- monoclinic C$_{10}$H$_{8}$Cl$_{4}$O$_{6}$Pb (#15): r²SCAN+rVV10 mean atoms-in-molecules (AIM) basin volume for Pb 21.1 Å^3, mean atoms-in-molecules (AIM) basin volume for H 5.9 Å^3, mean atoms-in-molecules (AIM) basin volume for C 8.3 Å^3, mean atoms-in-molecules (AIM) basin volume for O 15.6 Å^3, mean atoms-in-molecules (AIM) basin volume for Cl 29.6 Å^3